Calculated properties

- amorphous SiO2 with 4.1 OH per nm², band of the C-C stretch of CH bonded to two C and Ru (mixed with the bend of CH bonded to two C and Ru; 3 modes per cell) at the reacting site before the step O-H* + O-Ru(EtCp)* → (O)2Ru* + EtCpH (earlier: Ru(EtCp)(dmpd) binds at O-H and loses dmpd as Hdmpd; dmpd = 2,4-dimethylpentadienyl), 1.5 nm² cell: GGA-PBEsol (remark: one small patch, and a learned potential made the glass) average interatomic distance in the bonds that stretch 1.438 angstrom